## In₃GaNAs₃ (R3m), at p = 4 GPa
r2SCAN results
density of states within about 0.2 eV of the Fermi level: 0.108 states/eV per atom

## PtAuNiGa (P4/nmm)
PBEsol results
density of states within about 0.2 eV of the Fermi level: 0.456 states/eV per atom